When WS2 (space group P6_3/mmc) (under biaxial strain of -2.4% in the (0001) plane) is calculated with PBE+D3(BJ), the lattice parameter along the a axis is 3.077 Å, the lattice parameter c is 12.22 Å, the theoretical density is 8.215 g/cm3, the ⟨d_NN⟩ is 2.393 Å, the minimum first-shell distance around S is 2.393 Å and the longest S bond length in the first coordination shell is 2.393 Å. In the lab, unstrained WS2 (2H, P63/mmc) shows a = 3.16 Å. In the lab, unstrained WS2 (C7, P63/mmc) shows a density of 7.5 g/cm³.